First-principles data

Calculations on PbZn2CdSSe3 in Pmm2 with r²SCAN yield a formation energy of -0.67 eV per atom.

With r²SCAN, we obtain for Cd_Al (site 2 of 2) in NbNiAl2 in #119 (10% Cd substitution) a lattice constant a of 3.846 Å, a lattice constant c of 8.018 Å, a mean distance from the doped site to its 12 nearest neighbours of 2.877 Å and a change in volume per atom of 2.067 %.

Calculations on Pb_Na in RbNa2AuO2 in #58 (1 of 16 replaced) with r²SCAN yield a calculated widest gap near the Fermi level of 1.270 eV and a calculated gap between filled and empty levels of 0.652 eV.

Calculations on Sn substituting for V in V2Cr3 in I4/mmm (1 in 10) with rev-vdW-DF2 yield a density of states within about 0.4 eV of the Fermi level of 0.902 states/eV per atom.

With r²SCAN, we obtain for LaSn in #11 an elastic Debye temperature of 232.0 K.

With r²SCAN, we obtain for HfNb2MoC4 in #12 a shortest distance between two atoms of 2.196 Å.

Calculations on S_O (site 2 of 3) in clinopyroxene MgGeO3 (1 of 24 replaced) with optB88-vdW (remark: doubtful: it includes the strain energy of another functional's geometry) yield a substitution energy of 3.76 eV.

With LDA, we obtain for Ni6Au2Sn4BiSb in #1 a calculated band gap of 0.00 eV.

Calculations on Sc3HfSn2C2 in P3m1 with HSE06 yield a density of states within about 0.2 eV of the Fermi level of 0.284 states/eV per atom.

With LDA, we obtain for Sn3O4 in #14 a volume of 15.8 Å³ per atom.

Calculations on the (10-10) face of MgSc2Hf in #166 (4.6 Å slab) with LDA yield a density of states within about 0.2 eV of the Fermi level of 1.797 states/eV per atom.

With MS0, we obtain for Ca2Pd3Sn2 in #160 a density of states within about 0.4 eV of the Fermi level of 0.491 states/eV per atom.

With PET-MAD-S 1.6 (machine-learned potential), we obtain for VMo11 in #71 a lowest optical phonon at the zone centre (negative if imaginary) of 119.7 cm⁻¹.

Calculations on Sr_Ba in cubic BaSi2 (1 of 16 replaced) with r²SCAN yield a lattice constant a of 6.725 Å, a mean distance from the doped site to its 8 nearest neighbours of 3.355 Å and a change in volume per atom of -0.533 %.

Calculations on Pt_Rh (8-fold site) in Sc3Rh4Ga in #166 (1 of 16 replaced) with r2SCAN+SOC yield a substitution energy of 0.00 eV.

With HSEsol, we obtain for Ga8P7As in #42 a calculated widest gap near the Fermi level of 2.101 eV and a calculated gap between filled and empty levels of 2.101 eV.

Calculations on Pt_Cu (site 2 of 2) in kesterite Cu2ZnSnS4 (1 of 8 replaced) with r²SCAN yield a lattice constant a of 5.418 Å, a lattice constant c of 10.89 Å, a mean distance from the doped site to its 4 nearest neighbours of 2.364 Å and a change in volume per atom of 0.769 %.

Calculations on V_Y^{0} in YGaGe in #156 (24 atoms per supercell) with LAK yield a density of states within about 0.4 eV of the Fermi level of 0.262 states/eV per atom.

Calculations on Ga_B in LaRu2In2B in #123 (1 of 4 replaced) with LDA yield a density of states within about 0.4 eV of the Fermi level of 0.455 states/eV per atom.

With HSE06, we obtain for Rh_P in chalcopyrite-type CuPN2 (10% Rh substitution) a lattice constant a of 4.491 Å, a lattice constant c of 7.800 Å, a mean distance from the doped site to its 4 nearest neighbours of 1.914 Å and a change in volume per atom of 2.386 %.

With optB88-vdW, we obtain for hexagonal W2N3 (remark: doubtful: it includes the strain energy of another functional's geometry) a formation energy of -0.26 eV per atom.

Calculations on CrSeI in P21/m with r²SCAN yield a hole mass (harmonic mean over directions) of 1.035 m_e and a largest spin moment on one atom of 3.224 μB.

With r2SCAN+D3(BJ), we obtain for the (100) face of Rh4Zn3Sb in #139 (10.8 Å slab) a density of states within about 0.2 eV of the Fermi level of 0.435 states/eV per atom.

With r2SCAN+SOC, we obtain for B_i^{0} in BaAgZn2 in #166 (32-atom cell, μi = μi(pure element)) a formation energy of 1.74 eV.

Calculations on the (100) face of LaRhNiP2 in #129 (8.1 Å slab) with HSE06 (remark: doubtful: it includes the strain energy of another functional's geometry) yield a surface energy of 1.10 J/m².

Calculations on Pb substituting for Si in chalcopyrite MgSiP2 in I-42d (1 in 10) with HSE06 yield a lattice constant a of 5.733 Å, a lattice constant c of 10.36 Å, a mean distance from the doped site to its 4 nearest neighbours of 2.564 Å and a change in volume per atom of 2.321 %.

With HSE06, we obtain for the (010) face of BaCu2Al in #59 (10.4 Å slab) a work function of 3.20 eV.

Calculations on the (100) face of Tl3ClBr2 in #71 (11.5 Å slab) with HSE06 yield a calculated smallest direct gap of 2.863 eV.

With r²SCAN, we obtain for the (11-20) surface of TaNiCu in P-6m2 (6.2 Å film) a calculated band gap of 0.00 eV.

Calculations on the (11-20) face of RbBrF2 in #166 (9.1 Å slab) with r2SCAN+D3(BJ) yield an electron affinity of 3.01 eV.

Calculations on Al_As^{0} (site 1 of 5) in In2GaAl2As5 in #44 (30-atom cell, μi = μi(pure element)) with HSE06 (remark: doubtful: it includes the strain energy of another functional's geometry) yield a formation energy of 3.48 eV.

With r²SCAN, we obtain for Cr_Si in Si2CN4 in #7 (1 of 8 replaced) a net spin moment of the cell of 2.001 μB.